formula, theory, result
monolayer Pd/Ru(0001) surface with oxygen adsorbed from 300 L of O2 at 600 K, PET-MAD (a learned potential), differential O adsorption energy at the final coverage -1.09 eV; integral adsorption energy per O atom -1.58 eV
O on Al(111) under +10.8% strain, "BEEF-vdW (VASP, free layers: 2, k points: 12, layers: 4)", "O adatom adsorption energy (1/4 ML) -4.23 eV; ΔE_ads(O, 1/4 → 1/2 ML) -4.69 eV"
"gallium dopant replacing silicon at site 1 of atomic plane 2 (coordinated by 4 Si) at the interface between silicon and amorphous Ti0.50Si0.50, sample 14", "r2SCAN (VASP, relaxed)", E_seg relative to the bulk -0.841 eV; electron Schottky barrier shift ΔφBn 0.141 eV; ΔV (doped − undoped) -0.976 Å3
"S substituting for Si on the film side of the interface between Si and amorphous Ti0.50Si0.50 (sample 7, site 3, coordinated by 7 Ti and 1 Si)", "r2SCAN (VASP, relaxed)", E_seg relative to the bulk -2.35 eV; electron Schottky barrier shift ΔφBn -0.00645 eV; ΔV (doped − undoped) 0.0302 Å3
a (21-30) grain boundary in Ru with C for its roomy atom, DFT (r2SCAN), GB segregation energy E_seg per defect 1.15 eV; grain boundary energy per unit area 2.47 J/m²; excess volume per unit area 0.763 Å; grain boundary specific resistivity 1.000 fΩ m²
insertion reaction of SiHCl with the H3Si-Cl bond, "MP2 (Psi4, basis: jun-cc-pV(Q+d)Z)", insertion barrier relative to separated reactants 4.88 kJ/mol; reaction energy ΔE -202.39 kJ/mol
Ru (10-13) GB with C segregated to interstices 1 and 3 and O to interstice 2, DFT (r2SCAN), GB segregation energy E_seg per defect -0.827 eV; grain boundary energy per unit area -0.99 J/m²; excess volume per unit area 0.913 Å; grain boundary specific resistivity 1.028 fΩ m²
"a Σ3(111) grain boundary in Rh with F for its roomy atom and F for its tight atom, in a 3-fold cell", "LDA (CP2K, unrelaxed, minimal basis)", grain boundary specific resistivity 0.5386 fΩ m²